Simulation summary

1. bare Ru(0001), surface Ru atom (bonded to 9 Ru, and to Si of the adsorbate; level with the adsorbate-free surface's top heavy atom) beside reacted SiMe3(OEt) (split into C4H11OSi (on Ru) and CH3 (on Ru)), coverage 0.99 per nm²: RPBE ΔSCF on r2SCAN+rVV10 geometries (remark: its lab check passed, but had no case like this; other products may be lower) Ru 3d5/2 core-level binding energy relative to EF (calibrated against one experimental peak) 279.59 eV, ΔBE(Ru 3d5/2) vs. the substrate peak -0.40 eV